crystal & symmetry & method & result \\
\hline
cubic Pb$_{2}$MgTeO$_{6}$ & - & r²SCAN & theoretical dE_g^dir/d ln V -7.44 eV; bulk modulus (K) 138 GPa \\
Y$_{4}$Ga$_{2}$Si$_{5}$ & P2/m & r²SCAN & V$_{zz}$ at the Ga nucleus 1.78 ×10²¹ V/m²; (V$_{xx}$ − V$_{yy}$)/V$_{zz}$ at the Ga site 0.29; size of the Ga NMR quadrupolar coupling C$_{Q}$ 7.36 MHz; highest NQR transition frequency for Ga 3.73 MHz \\